Simulation summary

Task: estimate the r²SCAN+rVV10 result for CdCeCsSe₃ [Cmcm].
Answer: shear modulus G 15 GPa and Young's modulus 38 GPa

Task: estimate the r2SCAN result for Fe₂B₃ [Cmcm].
Answer: shear modulus G 127 GPa and Young's modulus 319 GPa

Q: What does r2SCAN give for Mn₃CrTiHf [R3m]?
A: The shear modulus G is 89 GPa and the Young's modulus is 197 GPa.

Task: estimate the r2SCAN result for tetragonal copper manganese arsenide.
Answer: shear modulus G 36 GPa and Young's modulus 94 GPa

Q: What does r2SCAN give for Mn6GaGe [P-6m2]?
A: The shear modulus G is 63 GPa and the Young's modulus is 145 GPa.

Task: estimate the r²SCAN+rVV10 result for ReHgCl₆ [R3].
Answer: shear modulus G 7 GPa and Young's modulus 19 GPa

Q: What does PBEsol give for MnZrSi [Pnma]?
A: The shear modulus G is 90 GPa and the Young's modulus is 227 GPa.

Q: What does r2SCAN give for Mn₇Mg [Im3̄m]?
A: The shear modulus G is 53 GPa and the Young's modulus is 128 GPa.

Task: estimate the r2SCAN result for Be₅Mn₃Nb₃Mg [P3m1].
Answer: shear modulus G 85 GPa and Young's modulus 204 GPa

Q: What does r2SCAN give for Pt₆HfSc [P4/mmm]?
A: The shear modulus G is 106 GPa and the Young's modulus is 276 GPa.

Q: What does r2SCAN give for InCsO₂ [I4̄2d]?
A: The shear modulus G is 18 GPa and the Young's modulus is 48 GPa.

Task: estimate the r2SCAN result for sodium indate [R3̄m].
Answer: shear modulus G 64 GPa and Young's modulus 159 GPa

Task: estimate the r2SCAN result for ilmenite-type CaPbO3 [R-3].
Answer: shear modulus G 48 GPa and Young's modulus 127 GPa

Task: estimate the r²SCAN+rVV10 result for Ba₂OSe [Pmmn].
Answer: shear modulus G 17 GPa and Young's modulus 45 GPa

Q: What does r²SCAN+U give for Li₂Zn₆FeAlO₁₄C₂ [Pc]?
A: The shear modulus G is 35 GPa and the Young's modulus is 96 GPa.

Task: estimate the r2SCAN result for Be₂FeB₂ [Pnnm].
Answer: shear modulus G 114.4 GPa and Young's modulus 282 GPa

Q: What does r2SCAN give for FeY₃C₄ [Immm]?
A: The shear modulus G is 85 GPa and the Young's modulus is 209 GPa.

Task: estimate the PBEsol result for Mn₂Nb [P6₃/mmc].
Answer: shear modulus G 81 GPa and Young's modulus 220 GPa

Q: What does r²SCAN+U give for cobalt(II) tantalate [Pbcn]?
A: The shear modulus G is 77 GPa and the Young's modulus is 200 GPa.

Q: What does r2SCAN give for Fe₂ZrGe₂ [I4/mmm]?
A: The shear modulus G is 64 GPa and the Young's modulus is 168 GPa.

Task: estimate the r²SCAN+U result for Cu₄SiO₆ [C222].
Answer: shear modulus G 33 GPa and Young's modulus 92 GPa

Task: estimate the r2SCAN result for ZrScMnS₄ [Imma].
Answer: shear modulus G 27 GPa and Young's modulus 74 GPa

Q: What does r²SCAN+U give for CrZnCuLiO₄ [P2/m]?
A: The shear modulus G is 69 GPa and the Young's modulus is 180 GPa.

Q: What does r2SCAN give for Cs3SI [Pnma]?
A: The shear modulus G is 3 GPa and the Young's modulus is 7 GPa.